Computed values

Zr2Ag3Ge (Pmm2) / DFT-PBEsol / mean density of states in a window of roughly ±0.2 eV centred on EF: 0.400 states/eV per atom / Voigt–Reuss–Hill shear modulus: 41.98 GPa / E_VRH: 113.4 GPa / ν_VRH: 0.350 / longitudinal wave velocity of the polycrystalline aggregate: 4.514 km/s / aggregate shear-wave velocity VS: 2.167 km/s